At the HSE06 level, Oᵢ–Y_{Al} in alpha-Al₂O₃ (R-3c) (charge +1, spin 1/2, about C1 symmetry, nucleus: O with 1 O at 1.32 Å, 1 Al at 1.79 Å and 1 Y at 2.45 Å, part of the defect and with the most spin) shows an isotropic ¹⁷O hyperfine coupling a of -39.4 MHz, an axial ¹⁷O hyperfine coupling b (A∥ = a + 2b) of -93.1 MHz, a quadrupole coupling eQVzz/h of ¹⁷O of 15.1 MHz, a field-gradient asymmetry η of 0.82, a net spin on the atom (in its Voronoi cell) of 0.504 electrons and a net s spin on the atom (in its PAW sphere) of 0.008 electrons.
According to HSE06, the Tc_{Ge} defect in rutile GeO₂ (charge -1, spin 1, about D2h symmetry, nucleus: O with 3 Ge at 1.87 to 1.92 Å, 3.94 Å from the atom with the most spin, mean of 8 alike) has an isotropic ¹⁷O hyperfine coupling a of -1.30 MHz, an axial ¹⁷O hyperfine coupling b (A∥ = a + 2b) of -0.26 MHz, a quadrupole coupling eQVzz/h of ¹⁷O of 7.97 MHz, a field-gradient asymmetry η of 0.05, a net spin on the atom (in its Voronoi cell) of 0.002 electrons and a net p spin on the atom (in its PAW sphere) of 0.001 electrons.
According to HSE06, C on O's site next to a vacancy of O in β-Ga2O3 (C2/m) (charge -1, spin 1/2, on the O site with 3 Ga at a mean 1.91 Å and the O site with 4 Ga at a mean 2.01 Å, about Cs symmetry, nucleus: O with 3 Ga at 1.83 to 1.95 Å, 4.31 Å from the atom with the most spin) (remark: this charge is never the stable one) has an isotropic ¹⁷O hyperfine coupling a of -6.40 MHz, an axial ¹⁷O hyperfine coupling b (A∥ = a + 2b) of -0.73 MHz, a quadrupole coupling eQVzz/h of ¹⁷O of 5.21 MHz, a field-gradient asymmetry η of 0.39, a net spin on the atom (in its Voronoi cell) of 0.004 electrons and a net s spin on the atom (in its PAW sphere) of 0.001 electrons.
At the r2SCAN on HSE06 geometries level, the Rh_{Hf} defect in monoclinic HfO₂ (charge +1, spin 1, about C1 symmetry, nucleus: O with 1 Rh at 1.90 Å and 2 Hf at 2.12 Å, 1.9 Å from the atom with the most spin) (remark: in a test radical the isotropic part was over 25% off the all-electron value) shows an isotropic ¹⁷O hyperfine coupling a of -9.06 MHz and an axial ¹⁷O hyperfine coupling b (A∥ = a + 2b) of -10.5 MHz.
At the HSE06 level, Si_{Zr}–Ge_{Zr} in baddeleyite (ZrO₂) (charge -1, spin 1/2, about C1 symmetry, nucleus: O with 1 Ge at 1.87 Å and 2 Zr at 2.09 to 2.13 Å, 1.87 Å from the atom with the most spin) (remark: this charge is never the stable one) shows an isotropic ¹⁷O hyperfine coupling a of -18.8 MHz, an axial ¹⁷O hyperfine coupling b (A∥ = a + 2b) of -9.77 MHz, a quadrupole coupling eQVzz/h of ¹⁷O of -2.89 MHz, a field-gradient asymmetry η of 0.67, a net spin on the atom (in its Voronoi cell) of 0.056 electrons and a net s spin on the atom (in its PAW sphere) of 0.002 electrons.
According to HSE06, Tc on Zn's site in wurtzite ZnO (P63mc) (charge +3, spin 1, about C3v symmetry, nucleus: O with 3 Zn at 1.97 Å and 1 Tc at 2.11 Å, 2.11 Å from the atom with the most spin) has an isotropic ¹⁷O hyperfine coupling a of 3.13 MHz, an axial ¹⁷O hyperfine coupling b (A∥ = a + 2b) of 1.22 MHz, a quadrupole coupling eQVzz/h of ¹⁷O of -1.07 MHz, a field-gradient asymmetry η of 0.00, a net spin on the atom (in its Voronoi cell) of 0.018 electrons and a net s spin on the atom (in its PAW sphere) of -0.001 electrons.
At the DD-PBE0 on HSE06 geometries level, Cu on Hf's site in HfSiO4 (I41/amd) (charge +1, spin 2, about C1 symmetry, nucleus: O with 1 Si at 1.67 Å and 1 Hf at 2.15 Å, 2.94 Å from the atom with the most spin) (remark: a lower, rearranged state exists) shows an isotropic ¹⁷O hyperfine coupling a of -12.6 MHz, an axial ¹⁷O hyperfine coupling b (A∥ = a + 2b) of -29.8 MHz, a quadrupole coupling eQVzz/h of ¹⁷O of -12.9 MHz and a net spin on the atom (in its Voronoi cell) of 0.760 electrons.
At the r2SCAN on HSE06 geometries level, Hᵢ–W_{Hf} in HfZrO₄ (Pc) (polar orthorhombic phase, Hf and Zr in alternate (001) planes, charge -2, spin 1/2, about C1 symmetry, nucleus: O with 2 Zr at 2.11 to 2.26 Å, 1 Hf at 2.27 Å and 1 W at 2.29 Å, 2.29 Å from the atom with the most spin) (remark: in a test radical the isotropic part was over 25% off the all-electron value) shows an isotropic ¹⁷O hyperfine coupling a of -10.6 MHz and an axial ¹⁷O hyperfine coupling b (A∥ = a + 2b) of -2.67 MHz.
According to PBEsol on HSE06 geometries, the Fe_{La} defect in A-La₂O₃ (charge +1, spin 3, about Cs symmetry, nucleus: O with 1 Fe at 1.92 Å and 3 La at 2.37 Å, 1.92 Å from the atom with the most spin) (remark: not a gapped ground state in this method) has an isotropic ¹⁷O hyperfine coupling a of -8.64 MHz, an axial ¹⁷O hyperfine coupling b (A∥ = a + 2b) of -2.12 MHz, a quadrupole coupling eQVzz/h of ¹⁷O of -2.17 MHz and a net spin on the atom (in its Voronoi cell) of 0.229 electrons.
At the HSE06 level, Oᵢ–Ge_{Y} in cubic Y₂O₃ (charge +2, spin 1/2, on the Y site with 6 O at a mean 2.28 Å, about C1 symmetry, nucleus: O with 3 Y at 2.26 to 2.35 Å and 1 O at 2.58 Å, with the most spin) shows an isotropic ¹⁷O hyperfine coupling a of -42.2 MHz, an axial ¹⁷O hyperfine coupling b (A∥ = a + 2b) of -123 MHz, a quadrupole coupling eQVzz/h of ¹⁷O of -14.7 MHz, a field-gradient asymmetry η of 0.06, a net spin on the atom (in its Voronoi cell) of 0.834 electrons and a net s spin on the atom (in its PAW sphere) of 0.011 electrons.
According to PBEsol on HSE06 geometries, Sc_{Mg}–F_{O} in MgO (charge 0, spin 1, about Cs symmetry, nucleus: O with 5 Mg at 2.02 to 2.14 Å and 1 Sc at 2.19 Å, 2.19 Å from the atom with the most spin, mean of 2 alike) (remark: the ground state is unsure; not a gapped ground state in this method) has an isotropic ¹⁷O hyperfine coupling a of -21.3 MHz, an axial ¹⁷O hyperfine coupling b (A∥ = a + 2b) of -2.74 MHz, a quadrupole coupling eQVzz/h of ¹⁷O of -0.67 MHz and a net spin on the atom (in its Voronoi cell) of 0.053 electrons.
At the DD-PBE0 on HSE06 geometries level, Ga_{Si}–Ga_{Si} in low quartz (SiO₂) (charge -1, spin 1/2, about C1 symmetry, nucleus: O with 1 Si at 1.59 Å and 1 Ga at 1.78 Å, 2.84 Å from the atom with the most spin) shows an isotropic ¹⁷O hyperfine coupling a of -5.18 MHz, an axial ¹⁷O hyperfine coupling b (A∥ = a + 2b) of -2.54 MHz, a quadrupole coupling eQVzz/h of ¹⁷O of -4.90 MHz and a net spin on the atom (in its Voronoi cell) of 0.012 electrons.